Ba3SnP3 [P2_1/c, monoclinic] was studied in HSE06 + SOC, where its relaxation-time-normalized electrical conductivity of the undoped crystal along its most conductive axis at 600 K equals 2.3e-05 ×10¹⁸ per Ω m s, its second-largest principal value of intrinsic σ/τ at 600 K equals 1.2e-05 ×10¹⁸ per Ω m s and its lowest principal conductivity over scattering time at 600 K without doping equals 4.6e-06 ×10¹⁸ per Ω m s. Within HSE06 + SOC, Cs2PdI6 [Fm-3m, cubic] is found to have a ratio of electrical conductivity to relaxation time at 300 K without doping of 0.0015 ×10¹⁸ per Ω m s, a ratio of electrical conductivity to relaxation time at 600 K without doping of 0.21 ×10¹⁸ per Ω m s and a ratio of electrical conductivity to relaxation time at 900 K without doping of 1.4 ×10¹⁸ per Ω m s. Within HSE06 + SOC, C9H9Br2CuN2 [C2/m] (remark: The electrons are so heavy that they may hop rather than move in bands, which the calculation assumes) is found to have a lowest principal conductivity over scattering time at 600 K without doping of 1.4e-05 ×10¹⁸ per Ω m s. Within r2SCAN + SOC, Ni2W(CN)8 [I4/mcm, tetragonal] (remark: The undoped crystal's own electrons and holes change the coefficient by 10 μV/K or more up to 10¹⁸ per cm³ at 900 K, and the second set's often at heavier doping and lower temperature too. Those values hang on the gap, and on giving electrons and holes the same relaxation time. r2SCAN usually makes a gap too narrow) is found to have a ratio of electrical conductivity to relaxation time at 900 K without doping of 0.0034 ×10¹⁸ per Ω m s. Within r2SCAN + SOC, Ag6SiO4(SeO4) [I41/amd] (remark: The undoped crystal's own electrons and holes change the coefficient by 10 μV/K or more up to 10²⁰ per cm³ at 300 K, up to 10²⁰ at 600 K and up to 10²¹ at 900 K, and the second set's often at heavier doping and lower temperature too. Those values, of which some even have their sign reversed, hang on the gap, and on giving electrons and holes the same relaxation time. r2SCAN can close a real gap. HSE06 gives these bands a gap of 0.81 eV) is found to have a conductivity-to-relaxation-time ratio (undoped, c direction, 300 K) of 1.0 ×10¹⁸ per Ω m s. BiTe [P-3m1] was studied in HSE06 + SOC, where its conductivity-to-relaxation-time ratio (undoped, c direction, 300 K) equals 1.5 ×10¹⁸ per Ω m s, its conductivity-to-relaxation-time ratio (undoped, c direction, 600 K) equals 2.3 ×10¹⁸ per Ω m s and its conductivity-to-relaxation-time ratio (undoped, c direction, 900 K) equals 3.8 ×10¹⁸ per Ω m s. Within HSE06 + SOC, CdIn4P4S [R3m, rhombohedral] is found to have an intrinsic a-axis conductivity per unit relaxation time (σa/τ) at T = 600 K of 1.4e-05 ×10¹⁸ per Ω m s and a conductivity-to-relaxation-time ratio (undoped, c direction, 600 K) of 1.2e-05 ×10¹⁸ per Ω m s. Within HSE06 + SOC, Sr3In2P4 [Pnnm, orthorhombic] is found to have a ratio of electrical conductivity to relaxation time at 600 K without doping of 8e-06 ×10¹⁸ per Ω m s. Within r2SCAN + SOC, Nb5Ga13 [Cmmm, orthorhombic] (remark: The undoped crystal's own electrons and holes change the coefficient by 10 μV/K or more up to 10²¹ per cm³ at 300 K, up to 10²¹ at 600 K and up to 10²¹ at 900 K, and the second set's often at heavier doping and lower temperature too. Those values hang on the overlap, and on giving electrons and holes the same relaxation time. HSE06 gives these bands no gap) is found to have an intrinsic a-axis conductivity per unit relaxation time (σa/τ) at T = 300 K of 160 ×10¹⁸ per Ω m s, an intrinsic a-axis conductivity per unit relaxation time (σa/τ) at T = 600 K of 160 ×10¹⁸ per Ω m s, an intrinsic a-axis conductivity per unit relaxation time (σa/τ) at T = 900 K of 160 ×10¹⁸ per Ω m s, a ratio of b-axis electrical conductivity to relaxation time at 300 K without doping of 80 ×10¹⁸ per Ω m s, a ratio of b-axis electrical conductivity to relaxation time at 600 K without doping of 79 ×10¹⁸ per Ω m s and a ratio of b-axis electrical conductivity to relaxation time at 900 K without doping of 78 ×10¹⁸ per Ω m s. Within HSE06 + SOC, NaZn4As3 [R-3m] is found to have a ratio of electrical conductivity to relaxation time at 300 K without doping of 7.3e-06 ×10¹⁸ per Ω m s. Within r2SCAN + SOC, CdGa4As4Se [R3m, rhombohedral] (remark: The undoped crystal's own electrons and holes change the coefficient by 10 μV/K or more up to 10¹⁸ per cm³ at 900 K, and the second set's often at heavier doping and lower temperature too. Those values hang on the gap, and on giving electrons and holes the same relaxation time. r2SCAN usually makes a gap too narrow. HSE06 gives these bands a gap of 1.04 eV) is found to have an intrinsic a-axis conductivity per unit relaxation time (σa/τ) at T = 300 K of 3.5e-06 ×10¹⁸ per Ω m s and a conductivity-to-relaxation-time ratio (undoped, c direction, 300 K) of 2.5e-06 ×10¹⁸ per Ω m s. Within HSE06 + SOC, WMo2Se2S4 [P3m1, trigonal] is found to have a conductivity-to-relaxation-time ratio (undoped, c direction, 600 K) of 7.6e-06 ×10¹⁸ per Ω m s and a conductivity-to-relaxation-time ratio (undoped, c direction, 900 K) of 0.00045 ×10¹⁸ per Ω m s. ScSb3S6 [P2_1/m, monoclinic] was studied in HSE06 + SOC, where its ratio of electrical conductivity to relaxation time at 600 K without doping equals 1e-05 ×10¹⁸ per Ω m s. Within r2SCAN + SOC, HfAl4C4 [P-3m1] (remark: The undoped crystal's own electrons and holes change the coefficient by 10 μV/K or more up to 10²¹ per cm³ at 300 K, up to 10²¹ at 600 K and up to 10²¹ at 900 K, and the second set's often at heavier doping and lower temperature too. Those values, of which some even have their sign reversed, hang on the overlap, and on giving electrons and holes the same relaxation time. r2SCAN can close a real gap) is found to have a conductivity-to-relaxation-time ratio (undoped, c direction, 300 K) of 2.4 ×10¹⁸ per Ω m s, a conductivity-to-relaxation-time ratio (undoped, c direction, 600 K) of 2.5 ×10¹⁸ per Ω m s and a conductivity-to-relaxation-time ratio (undoped, c direction, 900 K) of 2.3 ×10¹⁸ per Ω m s. In4Sb2S9 [P-3c1, trigonal] was studied in r2SCAN + SOC (remark: The undoped crystal's own electrons and holes change the coefficient by 10 μV/K or more up to 10¹⁸ per cm³ at 900 K, and the second set's often at heavier doping and lower temperature too. Those values hang on the gap, and on giving electrons and holes the same relaxation time. r2SCAN usually makes a gap too narrow. HSE06 gives these bands a gap of 1.43 eV), where its ratio of electrical conductivity to relaxation time at 600 K without doping equals 0.00041 ×10¹⁸ per Ω m s and its ratio of electrical conductivity to relaxation time at 900 K without doping equals 0.023 ×10¹⁸ per Ω m s. Within HSE06 + SOC, Cu2CdSnTe2S2 [Fmm2, orthorhombic] is found to have a conductivity-to-relaxation-time ratio (undoped, c direction, 300 K) of 3.6e-05 ×10¹⁸ per Ω m s, a conductivity-to-relaxation-time ratio (undoped, c direction, 600 K) of 0.017 ×10¹⁸ per Ω m s and a conductivity-to-relaxation-time ratio (undoped, c direction, 900 K) of 0.18 ×10¹⁸ per Ω m s. BaIn2O4 [P21/c] was studied in r2SCAN + SOC, where its ratio of electrical conductivity to relaxation time at 900 K without doping equals 9e-05 ×10¹⁸ per Ω m s. Within HSE06 + SOC, CuIn3P2Te2 [P-4m2, tetragonal] is found to have a ratio of electrical conductivity to relaxation time at 300 K without doping of 1.7e-06 ×10¹⁸ per Ω m s. Within r2SCAN + SOC, Ca4SbPO [I4mm, tetragonal] is found to have an intrinsic a-axis conductivity per unit relaxation time (σa/τ) at T = 600 K of 6.4e-06 ×10¹⁸ per Ω m s and a conductivity-to-relaxation-time ratio (undoped, c direction, 600 K) of 1.2e-06 ×10¹⁸ per Ω m s. Cu2HfSe3 [C2/m, monoclinic] was studied in r2SCAN + SOC (remark: The undoped crystal's own electrons and holes change the coefficient by 10 μV/K or more up to 10¹⁸ per cm³ at 600 K and up to 10¹⁹ at 900 K, and the second set's often at heavier doping and lower temperature too. Those values, of which some even have their sign reversed, hang on the gap, and on giving electrons and holes the same relaxation time. r2SCAN usually makes a gap too narrow), where its relaxation-time-normalized electrical conductivity of the undoped crystal along its most conductive axis at 300 K equals 5.7e-06 ×10¹⁸ per Ω m s and its second-largest principal value of intrinsic σ/τ at 300 K equals 1.3e-06 ×10¹⁸ per Ω m s. Within HSE06 + SOC, BiScS3 [R3c, rhombohedral] is found to have an intrinsic a-axis conductivity per unit relaxation time (σa/τ) at T = 900 K of 0.00047 ×10¹⁸ per Ω m s and a conductivity-to-relaxation-time ratio (undoped, c direction, 900 K) of 0.00058 ×10¹⁸ per Ω m s. Within HSE06 + SOC, anti-Ruddlesden-Popper Sr4Sb2O is found to have a ratio of electrical conductivity to relaxation time at 600 K without doping of 7.1e-06 ×10¹⁸ per Ω m s. Ba2BiInO6 [Fm-3m, cubic] was studied in HSE06 + SOC, where its ratio of electrical conductivity to relaxation time at 600 K without doping equals 0.0020 ×10¹⁸ per Ω m s and its ratio of electrical conductivity to relaxation time at 900 K without doping equals 0.066 ×10¹⁸ per Ω m s. Within HSE06 + SOC, CuC2NH2Br [P-1] is found to have a relaxation-time-normalized electrical conductivity of the undoped crystal along its most conductive axis at 900 K of 7.8e-05 ×10¹⁸ per Ω m s, a second-largest principal value of intrinsic σ/τ at 900 K of 2.8e-05 ×10¹⁸ per Ω m s and a lowest principal conductivity over scattering time at 900 K without doping of 2.6e-06 ×10¹⁸ per Ω m s.